compound, case, theory, remark, result
amorphous indium zinc oxide (In:Zn = 2:1 in atomic ratio) with interstitial hydrogen, "168-atom supercell, sample 8, EF at the CBM, referenced to ½H2", HISS, a learned potential made the glass; not checked against measurements, "formation energy at the energetically preferred site for net charge -1, taking only the hydride form for the -1 state 0.77 eV; ΔEf of OH adjacent to two trapped electrons at its lowest-energy site (q = -1) 0.29 eV"
an O vacancy in amorphous InGaZnO4 of low density (5.53 g/cm³), "168-atom sample no. 3, Fermi level at the conduction band minimum, against ½O2", r²SCAN, a learned potential made the glass; not checked against measurements, "lowest defect formation energy over all sites, charge state +2 2.18 eV; lowest defect formation energy over all sites, charge state 0 2.90 eV"
"O-site vacancy in amorphous quaternary In–Ga–Zn–O, In:Ga:Zn = 3:1:2", "168-atom supercell, sample 6, EF at the CBM, referenced to ½O2", HISS, a learned potential made the glass; not checked against measurements, "lowest defect formation energy over all sites, charge state +2 2.54 eV"
an O vacancy in amorphous Ga-Zn oxide (Ga:Zn = 1:5), "150-atom sample no. 4, Fermi level at the conduction band minimum, against ½O2", DD-PBE0, a learned potential made the glass; not checked against measurements, "lowest defect formation energy over all sites, charge state +2 4.07 eV; lowest defect formation energy over all sites, charge state 0 2.92 eV"
amorphous indium gallium oxide (In:Ga = 1:5 in atomic ratio) with interstitial hydrogen, "180-atom supercell, sample 2, EF at the CBM, referenced to ½H2", DD-PBE0, a learned potential made the glass; not checked against measurements, "lowest defect formation energy over all sites, charge state +1 0.04 eV; formation energy at the energetically preferred site for net charge -1, taking only the hydride form for the -1 state -0.11 eV"
an O vacancy in amorphous In-Ga-Zn oxide (In:Ga:Zn = 5:1:3), "168-atom sample no. 1, Fermi level at the conduction band minimum, against ½O2", r²SCAN, a learned potential made the glass; not checked against measurements; corrected for the glass's own relaxation; the neutral vacancy may ionise in a larger cell, "lowest defect formation energy over all sites, charge state 0 2.58 eV"
"V_O defect in amorphous Ga-Zn oxide, Ga/Zn = 1/2", "156-atom supercell, sample 7, EF at the CBM, referenced to ½O2", HSE06, a learned potential made the glass; not checked against measurements, "lowest defect formation energy over all sites, charge state +2 2.93 eV; lowest defect formation energy over all sites, charge state 0 2.84 eV"
H interstitial in 1:2:1 (In:Ga:Zn) amorphous In-Ga-Zn oxide, "171-atom supercell, sample 1, EF at the CBM, referenced to ½H2", HSE06 (relaxed in HSE06), a learned potential made the glass; not checked against measurements, "lowest defect formation energy over all sites, charge state +1 -0.80 eV; formation energy at the energetically preferred site for net charge -1, taking only the hydride form for the -1 state 0.40 eV"
"O-site vacancy in amorphous quaternary In–Ga–Zn–O, In:Ga:Zn = 10:1:1", "177-atom supercell, sample 7, EF at the CBM, referenced to ½O2", r²SCAN, a learned potential made the glass; not checked against measurements, "lowest defect formation energy over all sites, charge state +2 1.13 eV; lowest defect formation energy over all sites, charge state 0 2.52 eV"
"V_O defect in amorphous In-Zn oxide, In/Zn = 1/1", "mean over samples, EF = Ec, versus ½O2", HSE06, a learned potential made the glass; not checked against measurements, "lowest defect formation energy over all sites, charge state +2 1.50 eV; lowest defect formation energy over all sites, charge state 0 2.25 eV"
"O-site vacancy in amorphous quaternary In–Ga–Zn–O, In:Ga:Zn = 2:1:1", "171-atom supercell, sample 5, EF at the CBM, referenced to ½O2", r²SCAN, a learned potential made the glass; not checked against measurements; corrected for the glass's own relaxation, "lowest defect formation energy over all sites, charge state +2 1.74 eV"
"O-site vacancy in amorphous quaternary In–Ga–Zn–O, In:Ga:Zn = 2:3:1", "174-atom supercell, sample 5, EF at the CBM, referenced to ½O2", r²SCAN, a learned potential made the glass; not checked against measurements, "lowest defect formation energy over all sites, charge state +2 1.96 eV; lowest defect formation energy over all sites, charge state 0 2.93 eV"